When O-deficient site (V_O) with added N close to the a-HfO2/a-In3GaZn2O8 interface (6.4 Å into the amorphous In3GaZn2O8 from interface 1) is calculated with TASK (remark: one site in one model; a metastable level in HSE06; the glass itself may hold the carrier; the same calculation in HSE06 missed its lab check), the transition level above valence band of amorphous In3GaZn2O8 (0/-1) is 0.81 eV.